First-principles data

4-atom tungsten cluster on the (111) surface of silver, lowest-energy structure found, unreacted with the surface / DFT (PBEsol) (remark: the same calculation in r2SCAN+rVV10 missed its lab check; rests on an intact structure that is metastable against reacting with the surface) / energy to detach one atom as an isolated adatom 3.88 eV
monoclinic P21/c ZrO$_{2}$ co-doped with Ga (6.25%) and Nb (6.25%) on the cation sublattice, cell and ions relaxed to zero stress, single Zr$_{28}$Ga$_{2}$Nb$_{2}$O$_{64}$ SQS cell / DFT (r2SCAN) (remark: not checked against measurements) / shortest edge of the pseudocubic cell 5.130 Å / middle edge of the pseudocubic cell 5.172 Å / longest edge of the pseudocubic cell 5.342 Å